{"compound": "RbK2WS4", "space_group": "I-42m", "method": "DFT (PBEsol)", "remark": "doubtful: the cell and its end members may not have kept one structure", "mixing enthalpy with respect to I-43m K3WS4 and I-43m Rb3WS4 [meV/atom]": 0.588}